reaction Ir(MeCp)* → Ir(cyclo[C(CH2)CHCHCHCH])* + H* on Ir(211)
functional: rev-vdW-DF2
remark: this method puts whole depositions too far uphill
reaction energy for separately adsorbed reactants and products: -0.97 eV